Calculated properties

- OH adsorbed on bare TiN(111), ending in Ti, coverage 1.08 per nm², intact: vdW-DF2 (remark: at best metastable, as a reacted form is lower in r2SCAN+rVV10) shortest interfacial O-Ti bond, adsorbate O to substrate Ti 2.18 Å
- acetic acid adsorbed on bare C54-TiSi2(001), coverage 0.64 per nm², intact: r2SCAN+rVV10 (remark: the thin slab distorts; the surface is metastable, as it has a lower form) shortest interfacial O-Ti bond, adsorbate O to substrate Ti 2.15 Å, shortest interfacial C-Si bond, adsorbate C to substrate Si 1.98 Å, shortest interfacial O-Si bond, adsorbate O to substrate Si 1.83 Å, largest C-O bond length change, adsorbed minus free molecule 0.219 Å, largest change in C–C bond distance upon adsorption 0.007 Å, largest C-H bond length change, adsorbed minus free molecule 0.006 Å
- N₂O on the clean rutile TiO₂(110) surface, coverage 0.87 per nm², intact: r2SCAN+rVV10 shortest interfacial O-Ti bond, adsorbate O to substrate Ti 2.43 Å, largest N-O bond length change, adsorbed minus free molecule 0.009 Å, largest change in N–N bond distance upon adsorption -0.006 Å